First-principles data

S substituting for Ir at the metastable form of the coincidence interface of IrAl(110) with O-terminated α-quartz SiO2(0001), one solute atom per 1.27 nm², matched at 10:6 surface cells, rotated by 0°, SiO2 strained by 1.4% and -0.6% by RPBE (remark: the same calculation in r2SCAN missed its lab check; an idealized interface, with no sites tried inside the SiO2; the partner has distorted; the clean interface may be only metastable; the fracture surfaces are metastable; a lower, rearranged form isn't counted; the conductor would break within itself first; the bare oxygen-rich face may have a lower form) → change in ideal work of separation per segregant atom, Rice-Wang thermodynamic model, segregant on the IrAl fracture surface (negative if embrittling) -1.03 eV
O_i at the C54-TiSi₂(001)/TiN(111) CSL interface (Ti-terminated TiN), area per solute 1.38 nm², commensurate at 7:19 surface cells, twist angle of 4.2°, in-plane strains of -3.1% and -3.6% in TiN, lattice axes labelled a < b < c by RPBE (remark: the same calculation in r2SCAN missed its lab check; an idealized interface, with no sites tried inside the TiN; the host has moments that may be an artifact; the interface was relaxed in a higher electronic state; the conductor would break within itself first) → change in ideal work of separation per segregant atom, Rice-Wang thermodynamic model, segregant on the TiSi₂ fracture surface (negative if embrittling) -0.52 eV
Mn at the Σ27 (115)[1-10] symmetric tilt grain boundary in fcc Cu, one solute atom per 1.00 nm² by DFT-PBEsol (remark: only its sign in r2SCAN was checked against measurements) → Rice-Wang change in cleavage work per impurity atom (negative when embrittling), impurity at its minimum-energy site on either cleaved surface 0.17 eV
Ni substituting for Si at the Σ11 (113)[1-10] symmetric tilt grain boundary in fluorite CoSi2, one solute atom per 0.94 nm² by RPBE (remark: not checked against measurements; the fracture surfaces are metastable) → ΔW_sep per solute atom (Rice-Wang), as-cleaved solute site, negative for embrittlement 0.79 eV
Cl substituting for Ti at the coincidence interface of C54 TiSi2(001) with Si-terminated 3C-SiC(111), area per solute 0.59 nm², commensurate at 3:7 surface cells, twist angle of 10.7°, in-plane strains of 1.6% and 1% in SiC, lattice axes labelled a < b < c by RPBE (remark: the same calculation in r2SCAN missed its lab check; an idealized interface, with no sites tried inside the SiC; the two sides sheared, so it depends on the coverage) → change in ideal work of separation per segregant atom, Rice-Wang thermodynamic model, segregant on the TiSi₂ fracture surface (negative if embrittling) -2.33 eV
Si impurity at the (101̄3) symmetric tilt boundary with [12̄10] tilt axis in hexagonal close-packed Ru, one segregated atom for every 0.67 nm² of boundary by RPBE (remark: only its sign in r2SCAN was checked against measurements) → Rice-Wang change in cleavage work per impurity atom (negative when embrittling), impurity at its minimum-energy site on either cleaved surface -0.78 eV
Cl at the Mo Σ3 (111) symmetric tilt GB with [11̄0] tilt axis (bcc), one segregated atom for every 0.69 nm² of boundary by DFT-r2SCAN (remark: only its sign was checked against measurements) → Rice-Wang change in cleavage work per impurity atom (negative when embrittling), impurity at its minimum-energy site on either cleaved surface -4.40 eV, solute-induced change in work of separation, with the solute at its most stable site on either fracture surface -1.02 J/m^2
Bi-doped Σ7 (321)[1̄11] symmetric tilt grain boundary in fcc Au, one segregated atom for every 0.95 nm² of boundary by RPBE (remark: only its sign in r2SCAN was checked against measurements; the fracture surfaces are metastable) → Rice-Wang change in cleavage work per impurity atom (negative when embrittling), impurity at its minimum-energy site on either cleaved surface -0.72 eV
substitutional S on the Al site at the Al₃Sc(111)/Ti(0001) coincidence interface, one solute atom per 0.87 nm², with Ti strained -1.6% and -1.6% to fit a 1:4 surface-cell match at 0° rotation by DFT-PBEsol (remark: the same calculation in r2SCAN missed its lab check; an idealized interface, with no sites tried inside the Ti; the conductor would break within itself first) → Rice-Wang change in cleavage work per impurity atom (negative when embrittling), impurity left on the Ti side of the cleaved interface -1.35 eV
Ta at the coincidence interface of Mo(110) with Si-terminated 3C-SiC(111), one solute atom per 0.84 nm², matched at 6:5 surface cells, rotated by 19.5°, SiC strained by 2.3% and 0.2% by DFT-r2SCAN (remark: this method missed its lab check; an idealized interface, with no sites tried inside the SiC; includes a transfer of charge that parted faces wouldn't have) → change in ideal work of separation per segregant atom, Rice-Wang thermodynamic model, segregant on the SiC fracture surface (negative if embrittling) 2.87 eV, solute-induced change in the work of separation per unit area, with the solute left on the SiC fracture surface 0.55 J/m^2
C substituting for Si at the coincidence interface of Si-terminated CoSi2(111) with Ta-terminated WC-type TaN(0001), one solute atom per 0.86 nm², matched at 7:12 surface cells, rotated by 10.9°, TaN strained by -2.2% and -2.2% by DFT-PBEsol (remark: the same calculation in r2SCAN missed its lab check; an idealized interface, with no sites tried inside the TaN; the conductor would break within itself first) → change in ideal work of separation per segregant atom, Rice-Wang thermodynamic model, segregant on the TaN fracture surface (negative if embrittling) 0.88 eV
interstitial N at the coincidence interface of RuAl(110) with Ta-terminated WC-type TaN(0001), one solute atom per 1.51 nm², matched at 6:10 surface cells, rotated by 24.7°, TaN strained by 1.6% and -0.5% by RPBE (remark: the same calculation in r2SCAN missed its lab check; an idealized interface, with no sites tried inside the TaN; the conductor would break within itself first) → change in ideal work of separation per segregant atom, Rice-Wang thermodynamic model, segregant on the TaN fracture surface (negative if embrittling) -1.88 eV
NiAl (CsCl prototype), Σ3 (111)[11̄0] symmetric tilt grain boundary, Si on Ni site, one segregated atom for every 0.57 nm² of boundary by DFT-PBEsol (remark: not checked against measurements) → Rice-Wang change in cleavage work per impurity atom (negative when embrittling), impurity at its minimum-energy site on either cleaved surface -1.24 eV
aluminum segregated at the Cu(111)∥C-terminated 3C-SiC(1̄1̄1̄) coincidence interface, A = 0.72 nm² per solute, coincidence lattice of 13:9 surface meshes, azimuthal rotation 13.9°, SiC strained by -1.4% and -1.4% by DFT-PBEsol (remark: the same calculation in r2SCAN missed its lab check; an idealized interface, with no sites tried inside the SiC) → Rice-Wang change in cleavage work per impurity atom (negative when embrittling), impurity left on the Cu side of the cleaved interface 0.16 eV
interstitial C at the coincidence interface of tetragonal MoSi2(110) with Ti(0001), one solute atom per 0.71 nm², with Ti strained 2.8% and 2.5% to fit a 4:9 surface-cell match at 0.1° rotation by RPBE (remark: the same calculation in r2SCAN missed its lab check; an idealized interface, with no sites tried inside the Ti; the conductor would break within itself first) → change in ideal work of separation per segregant atom, Rice-Wang thermodynamic model, segregant on the MoSi₂ fracture surface (negative if embrittling) 0.95 eV
interstitial O at the coincidence interface of Si-terminated CoSi2(111) with β-Si3N4(0001), A = 0.49 nm² per solute, coincidence lattice of 4:1 surface meshes, azimuthal rotation 0°, Si₃N₄ strained by -1.2% and -1.2% by DFT-r2SCAN (remark: this method missed its lab check; an idealized interface, with no sites tried inside the Si3N4; the fracture surfaces are metastable; includes a transfer of charge that parted faces wouldn't have) → change in ideal work of separation per segregant atom, Rice-Wang thermodynamic model, segregant on the Si₃N₄ fracture surface (negative if embrittling) 2.37 eV, solute-induced change in the work of separation per unit area, with the solute left on the Si₃N₄ fracture surface 0.78 J/m^2
Cl impurity at the coincidence-matched Ir(111)/Ta(110) (bcc) heterointerface, one solute atom per 0.77 nm², with Ta strained 0.8% and -1.3% to fit a 6:5 surface-cell match at 19.5° rotation by DFT-PBEsol (remark: the same calculation in r2SCAN missed its lab check; an idealized interface, with no sites tried inside the Ta; the conductor would break within itself first) → Rice-Wang change in cleavage work per impurity atom (negative when embrittling), impurity left on the Ir side of the cleaved interface -3.90 eV
F at the Σ5 (001) twist grain boundary in fcc Rh, one segregated atom for every 0.72 nm² of boundary by RPBE (remark: only its sign in r2SCAN was checked against measurements) → ΔW_sep per solute atom (Rice-Wang), as-cleaved solute site, negative for embrittlement -2.11 eV
MoSi₂ (C11b), (112)[11̄0] symmetric tilt GB, Ag on Si site, one segregated atom for every 0.82 nm² of boundary by DFT-r2SCAN (remark: not checked against measurements; a lower, rearranged form isn't counted) → Rice-Wang change in cleavage work per impurity atom (negative when embrittling), impurity at its minimum-energy site on either cleaved surface -0.99 eV, solute-induced change in work of separation, with the solute at its most stable site on either fracture surface -0.19 J/m^2, energy to transfer the solute from a substitutional site in bulk MoSi₂ to its most stable site on either fracture surface -1.90 eV
interstitial N at the coincidence interface of Al₃Sc(111) with Ta-terminated WC-type TaN(0001), A = 0.87 nm² per solute, coincidence lattice of 1:4 surface meshes, azimuthal rotation 0°, TaN strained by -1.6% and -1.6% by DFT-r2SCAN (remark: this method missed its lab check; an idealized interface, with no sites tried inside the TaN; the host has moments that may be an artifact; the conductor would break within itself first) → change in ideal work of separation per segregant atom, Rice-Wang thermodynamic model, segregant on the Al₃Sc fracture surface (negative if embrittling) -0.32 eV, solute-induced change in the work of separation per unit area, with the solute left on the Al₃Sc fracture surface -0.06 J/m^2
RuAl (CsCl prototype), Σ5 (310)[001] symmetric tilt GB, Ag on Al site, one segregated atom for every 0.84 nm² of boundary by DFT-PBEsol (remark: not checked against measurements) → ΔW_sep per solute atom (Rice-Wang), as-cleaved solute site, negative for embrittlement 0.00 eV
Cd at the Σ7 (321)[-111] symmetric tilt grain boundary in fcc Al, one solute atom per 1.19 nm² by DFT-PBEsol (remark: only its sign in r2SCAN was checked against measurements) → Rice-Wang change in cleavage work per impurity atom (negative when embrittling), impurity at its minimum-energy site on either cleaved surface -0.36 eV
Cu at the Al site in the (111)-oriented Al₃Sc/TiN coincidence-lattice interface with N-terminated TiN, A = 0.87 nm² per solute, coincidence lattice of 1:4 surface meshes, azimuthal rotation 0°, TiN strained by -3.4% and -3.4% by DFT-r2SCAN (remark: this method missed its lab check; an idealized interface, with no sites tried inside the TiN; the conductor would break within itself first) → change in ideal work of separation per segregant atom, Rice-Wang thermodynamic model, segregant on the Al₃Sc fracture surface (negative if embrittling) 0.40 eV, solute-induced change in the work of separation per unit area, with the solute left on the Al₃Sc fracture surface 0.07 J/m^2
B interstitial at the coincidence-lattice interface between Si-terminated CoSi₂(111) and Ti(0001), one solute atom per 0.86 nm², with Ti strained -2.2% and -2.2% to fit a 7:12 surface-cell match at 10.9° rotation by DFT-PBEsol (remark: the same calculation in r2SCAN missed its lab check; an idealized interface, with no sites tried inside the Ti; the partner has distorted; the fracture surfaces are metastable; the interface was relaxed in a higher electronic state; the conductor would break within itself first) → Rice-Wang change in cleavage work per impurity atom (negative when embrittling), impurity left on the Ti side of the cleaved interface -0.36 eV
F-doped Σ7 (321)[1̄11] symmetric tilt grain boundary in fcc Ir, one segregated atom for every 0.83 nm² of boundary by RPBE (remark: only its sign in r2SCAN was checked against measurements) → Rice-Wang change in cleavage work per impurity atom (negative when embrittling), impurity at its minimum-energy site on either cleaved surface -3.31 eV
interfacial Co in the Ru(0001)/Ti-TiN(111) coincidence interface (Ti-terminated TiN), A = 1.01 nm² per solute, coincidence lattice of 16:13 surface meshes, azimuthal rotation 13.9°, TiN strained by 0.3% and 0.3% by DFT-r2SCAN (remark: this method missed its lab check; an idealized interface, with no sites tried inside the TiN; the conductor would break within itself first) → Rice-Wang change in cleavage work per impurity atom (negative when embrittling), impurity left on the Ru side of the cleaved interface 0.04 eV, change in work of separation per unit area (solute on the Ru fracture surface) 0.01 J/m^2
W at the Ir(111)/TiN(111) coincidence interface with Ti-terminated TiN, A = 1.02 nm² per solute, coincidence lattice of 16:13 surface meshes, azimuthal rotation 13.9°, TiN strained by 0.8% and 0.8% by DFT-r2SCAN (remark: this method missed its lab check; an idealized interface, with no sites tried inside the TiN; the conductor would break within itself first) → Rice-Wang change in cleavage work per impurity atom (negative when embrittling), impurity left on the Ir side of the cleaved interface -0.51 eV, change in work of separation per unit area (solute on the Ir fracture surface) -0.08 J/m^2
Pd at the Cu(111)/TiN(111) coincidence interface with N-terminated TiN, A = 0.66 nm² per solute, coincidence lattice of 4:3 surface meshes, azimuthal rotation 30°, TiN strained by -2.4% and -2.4% by DFT-PBEsol (remark: the same calculation in r2SCAN missed its lab check; an idealized interface, with no sites tried inside the TiN) → Rice-Wang change in cleavage work per impurity atom (negative when embrittling), impurity left on the Cu side of the cleaved interface -0.12 eV
S substituting for W at the coincidence interface of tetragonal WSi2(110) with Si-terminated 3C-SiC(111), A = 0.71 nm² per solute, coincidence lattice of 4:9 surface meshes, azimuthal rotation 0.2°, SiC strained by -1.7% and -2.5% by RPBE (remark: the same calculation in r2SCAN missed its lab check; an idealized interface, with no sites tried inside the SiC) → change in ideal work of separation per segregant atom, Rice-Wang thermodynamic model, segregant on the WSi₂ fracture surface (negative if embrittling) -1.75 eV
W solute atom at a CSL interface of Mo(110) and Ti(0001), one solute atom per 1.05 nm², with Ti strained 1.4% and -0.6% to fit a 15:14 surface-cell match at 0.4° rotation by DFT-PBEsol (remark: the same calculation in r2SCAN missed its lab check; an idealized interface, with no sites tried inside the Ti; the partner has distorted; a lower, rearranged form isn't counted) → Rice-Wang change in cleavage work per impurity atom (negative when embrittling), impurity left on the Mo side of the cleaved interface 0.78 eV
interstitial N at the coincidence interface of Al-terminated θ-CuAl2(001) with O-terminated α-quartz SiO2(0001), A = 1.08 nm² per solute, coincidence lattice of 3:5 surface meshes, azimuthal rotation 15°, SiO₂ strained by 3.5% and -0.4% by RPBE (remark: the same calculation in r2SCAN missed its lab check; an idealized interface, with no sites tried inside the SiO2; the partner has distorted; the conductor would break within itself first; the fracture surfaces are metastable; the bare oxygen-rich face may have a lower form) → change in ideal work of separation per segregant atom, Rice-Wang thermodynamic model, segregant on the CuAl₂ fracture surface (negative if embrittling) 0.28 eV
O at the coincidence interface of Mo(110) with bcc Ta(110), one solute atom per 0.63 nm², matched at 9:8 surface cells, rotated by 19.5°, Ta strained by 1.1% and 1.1% by DFT-PBEsol (remark: the same calculation in r2SCAN missed its lab check; an idealized interface, with no sites tried inside the Ta; an atom of the conductor has entered the other material) → Rice-Wang change in cleavage work per impurity atom (negative when embrittling), impurity left on the Ta side of the cleaved interface -2.51 eV